First-principles data

B6Ge (R-3m, #166) by DFT-r2SCAN (remark: without LO-TO splitting) → highest zone-center phonon frequency 976 cm⁻¹
GaAl3P3Sb (Cm), -3% uniaxial strain along [010] by PET-OMat-S (machine-learned potential) (remark: without LO-TO splitting) → highest zone-center phonon frequency 414 cm⁻¹
ordered Mg0.5Cd0.5Se (R3m, #160) by DFT-r2SCAN (remark: without LO-TO splitting) → highest zone-center phonon frequency 311 cm⁻¹
MgHgZnS3 (Imm2) by PET-OMAD-S (machine-learned potential) (remark: without LO-TO splitting) → highest zone-center phonon frequency 359 cm⁻¹